Computed values

According to DFT (r2SCAN), CsUSbO6 [Imma] has a calculated band gap Eg of 1.93 eV.